First-principles data

Compound & Space group & System & Functional & Result & experiment \\
\hline
Al₈P₄As₃Sb & P3m1 & uniaxial [112̄0] strain of -0.75% & r²SCAN & wavenumber of the lowest-lying optical phonon at the Brillouin zone centre (negative if imaginary) 36.68 cm⁻¹ & - \\
Al₃CuNi₂ & Imma & - & LDA & density of states within about 0.4 eV of the Fermi energy 0.390 states/eV per atom & - \\
Pb₆Se₃S₂ & C2/m & - & MS-B86bl & mean atomic volume 29.7 Å³ per atom & - \\
MoRu & Pmma & - & LDA & density of states within about 0.2 eV of the Fermi energy 1.187 states/eV per atom; ⟨vF⟩ 3.874 10⁵ m/s & - \\
Zr₃SSe₅ & P3m1 & - & HSE06+D3(BJ) & computed smallest direct gap 1.666 eV & - \\
HfNi₂Ge & P6₃/mmc & - & PBEsol & C33 303.5 GPa; C44 88.69 GPa; Voigt-Reuss-Hill Poisson ratio ν_VRH 0.292; longitudinal wave speed cL in a polycrystal 5.263 km s⁻¹; transverse elastic wave velocity in the polycrystal 2.855 km s⁻¹; θD from elastic constants 395.0 K & - \\
Mg₂Zn₃CdS₂Se₄ & P1 & - & r2SCAN+SOC & conduction-band effective mass 0.18 m0 & - \\
CuAu-type CuGaTe₂ & - & - & PET-OMAD-S+D3(BJ) (machine-learned potential) & formation enthalpy -0.14 eV/atom & CuGaTe2 (I-42d): formation enthalpy -168.2 kJ/mol, or -0.4358 eV/atom \\